Simulation summary

## rhombohedral Mg3AlGaSe6 (space group R3m, No. 160), ε = +3% along [1-100], all other strain components zero
rMS-RPBEl results
remark: doubtful: the gap is so narrow that the bands may be crossed or inverted
calculated energy gap: 0.13 eV

## SrPt2GeAl (space group I-4m2)
PBEsol results
in-plane ρλ product: 8.943 10⁻¹⁶ Ω m²
ρλ product along [001]: 30.11 10⁻¹⁶ Ω m²
ν (Hill average): 0.370
polycrystalline longitudinal elastic wave velocity vl: 3.867 km/s
transverse acoustic velocity vT in polycrystalline form: 1.757 km/s
Debye temperature ΘD from the average sound velocity: 218.7 K

## cubic HfGe (space group Fm-3m, No. 225)
AM05 results
formation energy per atom: -0.64 eV per atom

## rhombohedral LiAlSn2O6 (space group R3, No. 146)
rigid-ion Morse (force field) results
bulk modulus: 164 GPa

## trigonal InGeAlTe3 (space group P3m1, No. 156)
PBEsol results
density of states N(E) averaged over approximately EF ± 0.2 eV: 0.270 states/eV per atom
Voigt–Reuss–Hill shear modulus: 20.45 GPa
Young's modulus (Voigt–Reuss–Hill average): 52.98 GPa
elastic constant C11: 78.14 GPa
elastic constant C12: 32.29 GPa
elastic constant C13: 32.97 GPa

## rhombohedral Cd7Se3Te4 (space group R3m, No. 160)
PET-MAD-S 1.6 (machine-learned potential) results
Voigt–Reuss–Hill shear modulus: 13.15 GPa
Young's modulus (Voigt–Reuss–Hill average): 35.64 GPa
elastic constant C11: 62.99 GPa
elastic constant C12: 30.96 GPa
elastic constant C13: 28.57 GPa
elastic constant C33: 66.89 GPa

## orthorhombic Y2PdNiAl4 (space group Amm2, No. 38), lattice fixed to that of Y2PdAuAl4
PBEsol results
density of states N(E) averaged over approximately EF ± 0.2 eV: 0.538 states/eV per atom

## hexagonal CrIr5 (space group P-62m, No. 189)
RPA@PBEsol results
remark: doubtful: it includes the strain energy of another functional's geometry
formation energy per atom: -0.14 eV per atom

## rhombohedral Mg2HgZnTe4 (space group R3m, No. 160)
PBEsol results
Debye temperature ΘD from the average sound velocity: 169.8 K

## orthorhombic AgAlSeTe (space group I212121, No. 24)
PBEsol results
formation energy per atom: -0.42 eV per atom

## cubic Cr3Ge (space group Pm-3n, No. 223), -3% isotropic strain within the (001) plane
SG4 results
calculated energy gap: 0.00 eV
observed: unstrained Cr3Ge (A15, Pm-3n): band gap 0 eV (a metal, no gap)

## orthorhombic Al2SSe2 (space group Imm2, No. 44)
PBEsol results
lowest Γ-point phonon frequency excluding acoustic modes (imaginary reported as negative): 84.84 cm^-1
direction-averaged optical dielectric constant: 5.795
direction-averaged lattice contribution to the thermal conductivity at 300 K: 9.545 W m-1 K-1
isotropic average of the lattice thermal conductivity tensor at 300 K in the absence of isotopic disorder: 9.884 W m-1 K-1
polarization-averaged long-wavelength refractive index: 2.407

## orthorhombic Pt2Au (space group Fmmm, No. 69)
EAM (force field) results
mean atomic volume: 15.8 Å³/atom

## Hg3ZnSe2Te2 (space group R3m)
LDA results
lowest Γ-point phonon frequency excluding acoustic modes (imaginary reported as negative): 19.91 cm^-1

## tetragonal TlInSeCl6 (space group I-4, No. 82), lattice fixed to that of TlInSeBr6
HSE06 results
calculated energy gap: 3.46 eV

## monoclinic Cd4SSe2Te (space group C2/m, No. 12)
PBEsol results
remark: without LO-TO splitting
highest optical phonon frequency at Γ: 195 cm^-1

## CdZn2S3 (space group I-4m2)
LDA results
calculated minimum direct energy gap: 1.475 eV

## tetragonal LaCoAs (space group I41md, No. 109), lattice fixed to that of LaRhAs
HISS results
largest on-site spin moment: 1.746 μB

## t-Se, +3% isotropic strain within the (0001) plane
rev-vdW-DF2 results
remark: without LO-TO splitting
highest optical phonon frequency at Γ: 202 cm^-1
observed: unstrained Se (trigonal selenium, P3121): highest zone-centre phonon 237 cm⁻¹ (single crystal, A1, Raman)

## monoclinic Zn2SnTe2Se2 (space group P2, No. 3)
HISS+SOC results
average electron effective mass: 0.22 m_e

## gamma-InSe (space group R3m, No. 160)
PET-OMat-S+D3(BJ) (machine-learned potential) results
direction-averaged lattice contribution to the thermal conductivity at 300 K: 6.755 W m-1 K-1
κph(300 K) perpendicular to the c axis: 9.410 W m-1 K-1
c-axis phonon thermal conductivity κph at T = 300 K: 1.444 W m-1 K-1
isotropic average of the lattice thermal conductivity tensor at 300 K in the absence of isotopic disorder: 6.871 W m-1 K-1
observed: thermal conductivity 1.74 W/(m K) (γ, along c), thermal conductivity 10.42 W/(m K) (γ, in the basal plane), thermal conductivity 0.76 W/(m K) (γ, along c)

## tetragonal TlHSe (space group I4mm, No. 107), lattice fixed to that of CsHSe
HSE06 results
calculated minimum direct energy gap: 2.622 eV

## Pt4Pd3Au5 (space group Cm)
r2SCAN-L results
calculated energy gap: 0.00 eV

## orthorhombic LaBiAl2O6 (space group Imm2, No. 44), uniaxial strain ∥ [100]: +3%
HSE06 results
lowest Γ-point phonon frequency excluding acoustic modes (imaginary reported as negative): 33.18 cm^-1